First-principles data

With B3LYP-D4/C-PCM, we obtain for the third transition state in the aqueous oxidation of the Si-P bond of SiH2(OH)-PH2 (a cluster model of phosphorus-doped silicon) by H2O2 (3 further explicit waters, etchant at 1 mol/L, multistep oxidation; at this point: P-O forms, Si-P breaks, O-O breaks and 2 H transfers) a Si–P distance to the leaving group of 2.406 Å and a modulus of the imaginary frequency ωi of 398 1/cm.
Calculations on the Si-P pair (Si on Cu's site and P on Cu's site) in Cu (Fm-3m, #225) (108-site supercell) with r²SCAN yield a Si–P separation in the most stable configuration found of 3.70 Å.